First-principles data

Ru5Co3Ge2Si6 (P4mm), Ni substituting for Si (site 4 of 6), 16.7% Ni | r²SCAN (remark: doubtful) | total magnetization of the cell: 4.417 μB
α-CaF₂, Ca-site Zr, 1 in 8 | r2SCAN+rVV10 | total magnetization of the cell: 2 μB | maximum local spin moment: 1.110 μB
antiferrodistortive SrTiO₃, O-site N (6-fold site), 4.17% N | LAK | total magnetization of the cell: 1 μB | maximum local spin moment: 0.480 μB
CaPd₃S₄ (Pm3̄n, no. 223), neutral Ca-site vacancy, 32-atom cell | B3PW91 (remark: doubtful) | total magnetization of the cell: 0.250 μB | maximum local spin moment: 0.014 μB
CsLaTe₂ (P6₃/mmc, no. 194), Te-site Bi, 6.25% Bi | TASK | total magnetization of the cell: 1 μB | maximum local spin moment: 0.349 μB
wolframite NiWO₄, W-site Na, 1 in 4 | r2SCAN+rVV10 (remark: not the ground state) | total magnetization of the cell: 5 μB | maximum local spin moment: 0.989 μB
RbAg₃CdC₆N₆ (P312, no. 149), neutral N-site vacancy, 34-atom cell | GGA-PBEsol | total magnetization of the cell: 1 μB | maximum local spin moment: 0.547 μB
Na3AlF6 (P21/c), Pb substituting for Al, 1 in 4 | WC | total magnetization of the cell: 1 μB | maximum local spin moment: 0.310 μB
RbAmCO₅ (P6₃/mmc, no. 194), Am-site Zr, 16.7% Zr | EV93 | total magnetization of the cell: 19.27 μB | maximum local spin moment: 4.276 μB
CrGa₃ (P4₂/mnm, no. 136), neutral antisite Ga on the Cr sublattice, 32-atom cell | r²SCAN (remark: doubtful) | total magnetization of the cell: 0.153 μB | maximum local spin moment: 0.023 μB
MoF₅ (C2/c, no. 15), neutral Ar interstitial, 36-atom cell | r2SCAN+rVV10 | total magnetization of the cell: 6 μB
Ag₃PO₄ (P1̄, no. 2), Ag-site Co (4-fold site), 1 in 12 | r2SCAN+rVV10 (remark: doubtful: the moment doesn't fit the electron count, so bands are partly filled on this k-mesh) | total magnetization of the cell: 2.583 μB | maximum local spin moment: 2.385 μB
In₅P₂Sb₃ (Cm, no. 8), neutral antisite Sb on the In sublattice (site 3 of 5), 40-atom cell | GGA-PBEsol (remark: doubtful) | total magnetization of the cell: 0.221 μB | maximum local spin moment: 0.049 μB
chalcopyrite CuBS₂, Cu-site Pb, 10% Pb | GGA-PBEsol (remark: doubtful) | total magnetization of the cell: 0.178 μB | maximum local spin moment: 0.015 μB
GdNbO4 (C2/c), C substituting for O (3-fold site), 1 in 16 | r²SCAN | total magnetization of the cell: 30 μB | maximum local spin moment: 6.784 μB
SnSSe (P6₃mc, no. 186), Sn-site Ga, 1 in 8 | r2SCAN+D3(BJ) (remark: doubtful: the moment doesn't fit the electron count, so bands are partly filled on this k-mesh) | total magnetization of the cell: 0.779 μB | maximum local spin moment: 0.191 μB